Calculated properties

| Compound | Symmetry | System | Functional | Enthalpy of formation [eV/atom] |
|---|---|---|---|---|
| Ge4SSeTe2 | #11 | - | rev-vdW-DF2 | -0.19 |
| Zn2SeTe | #160 | - | SevenNet-l3i5 (machine-learned potential) | -0.57 |
| Pb4SSe2Te | #8 | 2D slab, layer number N = 1 | rev-vdW-DF2 | -0.36 |
| Co2CuAu3In6 | #10 | - | GGA-PBEsol | 0.02 |